Calculated properties

Within r2SCAN meta-GGA, ScCoSi2 [Cmcm] is found to have a magnetization M of 0.00 μB per atom.
BaCd(SO4)2 [C2] was studied in HSE06 hybrid DFT, where its magnetization M equals 0.00 μB per atom.